Formula  Symmetry  Functional  Remark  ΔE<sub>f</sub> [eV atom⁻¹]
MoVGe<sub>4</sub>  Cmme, No. 67  PET-OMat-S (machine-learned potential)  -  -0.13
Zr<sub>3</sub>O  R-3c, No. 167  DFT (PBEsol)  -  -1.50
BiHfCa<sub>2</sub>O<sub>6</sub>  C2/m, No. 12  r2SCAN meta-GGA  -  -2.79
Co<sub>9</sub>Fe<sub>2</sub>Mn  P4/mmm, No. 123  r2SCAN meta-GGA  -  -0.01
CuMgP  P4/nmm, No. 129  HSE06 hybrid DFT  doubtful: it includes the strain energy of another functional's geometry  -0.51
Sc<sub>5</sub>SiS<sub>4</sub>  I4/m, No. 87  AM05  doubtful: it includes the strain energy of another functional's geometry  -1.67
RhCo3Ir5  Imm2  MACE-MPA-0 (machine-learned potential)  -  0.04
Co<sub>5</sub>FeB<sub>2</sub>  P2<sub>1</sub>, No. 4  DFT (PBEsol)  -  -0.23